Calculated properties

Sodium at the germanium position in ordered GeSe0.25S0.75 [P-1] (ordered alloy, Wyckoff position 2i, coordinated by 3 S at a mean distance of 2.44 Å, growth conditions minimizing its formation energy, μ_Na = -2.17 eV and μ_Ge = 0 eV referenced to the elemental phases) was studied in r2SCAN+rVV10 with HSE06 band edges + a hydrogenic model with r2SCAN's band mass (remark: not checked against measurements), where its E_form at the VBM (q = 0) equals 0.99 eV.